Calculated properties

Compound & Space group & System & Method & Remark & Result \\
\hline
SnSi$_{3}$C & No. 8 & neutral V$_\text{Sn}$ (4-fold site), 30-atom cell & HSEsol & - & density of states within about 0.4 eV of the Fermi level 0.167 states/eV per atom \\
HfZrTi$_{2}$C$_{2}$N$_{2}$ & No. 12 & - & PBEsol & - & computed band gap 0.0 eV \\
RbLiTeCl$_{6}$ & No. 149 & neutral Kr$_\text{i}$, 27-atom cell, from the pure elements & r²SCAN+D4 & - & formation energy 0.4 eV \\
ordered La$_{2}$S$_{0.5}$Se$_{2.5}$ & No. 71 & (100) surface plane, 4.3 Å film & HSE06 & - & electron affinity 2.7 eV \\
Ti2Bi & I4/mmm & (100) surface, 8.1 Å film & r2SCAN & - & mean distance to the nearest neighbour 2.835 Å; distance between the film's outermost nuclei 7.054 Å; shortest distance between two atoms 2.718 Å \\
MgVN$_{2}$ & No. 166 & (10$\bar{1}$0) surface plane, 6.7 Å film & HSE06 & - & magnetic moment 0.2 μB per atom \\
ScZn$_{2}$ & No. 189 & neutral V$_\text{Zn}$ (next to 3 Sc and 6 Zn), 27-atom cell & HISS & - & density of states within about 0.4 eV of the Fermi level 0.404 states/eV per atom \\
HfTaCN & No. 156 & (11$\bar{2}$0) surface plane, 7.7 Å film & EV93 & - & density of states within about 0.2 eV of the Fermi level 0.485 states/eV per atom \\
Mg2Pd2Ga3 & C2/m & (001) surface, 6.2 Å film & MS-PBEl & - & computed band gap 0.0 eV \\
LiMoOsAl & No. 216 & In$_\text{Al}$, 1 in 8 & r²SCAN+SOC & - & density of states within about 0.4 eV of the Fermi level 0.190 states/eV per atom \\
Y$_{5}$PdCu$_{4}$ & No. 123 & neutral V$_\text{Y}$ (site 3 of 3), 40-atom cell & r2SCAN & - & mean outward shift of the defect site's first shell of neighbours 0.248 Å; largest shift of a host atom 0.518 Å \\
Sn4GeSi7 & Cm & neutral Sn vacancy (site 4 of 4), 36-atom cell, from the pure elements & PET-OMat-S (machine-learned potential) & doubtful: a label or description may not fit the structure that was computed & formation energy 0.6 eV \\
V$_{3}$RhPt$_{4}$ & No. 38 & - & r2SCAN & - & computed band gap 0.0 eV \\
TiNb$_{3}$C$_{2}$N$_{2}$ & No. 139 & (100) surface plane, 4.4 Å film & PBEsol & - & surface energy 1.7 J/m² \\
lizardite-1T (Mg$_{3}$H$_{4}$Si$_{2}$O$_{9}$) & - & sheet, 1 layer & rVV10 & - & formation energy -2.3 eV per atom \\
B$_{3}$P$_{2}$As & No. 25 & neutral V$_\text{B}$ (site 3 of 4), 24-atom cell, from the pure elements & PBEsol & - & formation energy 2.8 eV \\
Ta$_{3}$Ru$_{2}$Al & No. 123 & neutral V$_\text{Ta}$ (next to 4 Al, 4 Ru and 4 Ta), 24-atom cell & r2SCAN & - & mean outward shift of the defect site's first shell of neighbours -0.012 Å; largest shift of a host atom 0.108 Å \\
ordered Hf$_{0.8}$Ti$_{0.2}$C & No. 87 & - & MACE-MPA-0 (machine-learned potential) & - & lowest optical phonon at the zone centre (negative if imaginary) 149.1 cm⁻¹ \\
Ag2Ga2STe3 & C2 & Sb substituting for Te (site 1 of 2), 1 in 12 & PBEsol+D3(BJ) & - & computed widest gap near the Fermi level 0.213 eV; computed gap between filled and empty levels 0.000 eV \\
Cu$_{2}$Ru$_{3}$O$_{8}$ & No. 12 & (100) surface plane, 14.1 Å film & r²SCAN+rVV10 & - & density of states within about 0.2 eV of the Fermi level 0.381 states/eV per atom; spin polarisation near the Fermi level -64.56 %; largest spin moment on one atom 1.176 μB \\
In5Al2P4Sb3 & Cm & neutral Sb-on-In antisite (site 1 of 5), 42-atom cell, from the pure elements & PBEsol & - & formation energy 1.3 eV \\
Sn3Si7 & Imm2 & - & r2SCAN & - & density of states within about 0.4 eV of the Fermi level 0.082 states/eV per atom \\
SnSi$_{3}$C$_{2}$Ge$_{2}$ & No. 42 & - & MACE-MPA-0 (machine-learned potential) & doubtful: it relaxed to a cell whose proportions differ from the given one's by over 8% & bulk modulus 93 GPa \\
TiNbMo & No. 156 & W$_\text{Mo}$, 1 in 9 & r²SCAN+rVV10 & - & density of states within about 0.4 eV of the Fermi level 1.073 states/eV per atom \\
orthorhombic YVO$_{3}$ & - & (100) surface plane, 5.6 Å film & PBEsol & - & surface energy 1.5 J/m² \\
TaOI$_{2}$ & No. 12 & - & LDA & doubtful & electron effective mass 0.89 electron masses \\
ordered Sc$_{0.25}$Ga$_{0.75}$N & No. 215 & - & LDA & - & volume 12 Å³ per atom \\
Cd$_{2}$Hg$_{2}$STe$_{3}$ & No. 160 & (11$\bar{2}$0) surface plane, 11.2 Å film & r2SCAN & - & mean distance to the nearest neighbour 2.692 Å; distance between the film's outermost nuclei 9.854 Å; shortest distance between two atoms 2.476 Å \\
MgZn2HgSeTe3 & Pm & - & r2SCAN & - & bulk modulus 46 GPa \\
Zr2Pd9Zn & P4/mmm & Ta substituting for Zr, 1 in 4 & r²SCAN+SOC & doubtful: it includes the strain energy of another functional's geometry & substitution energy 1.2 eV \\
CeTiGe & No. 129 & - & rMS-RPBEl & - & magnetic moment 0.6 μB per atom \\
PdAuSn6Sb2 & C2 & (100) surface, 11.6 Å film & LDA & - & density of states within about 0.2 eV of the Fermi level 0.408 states/eV per atom \\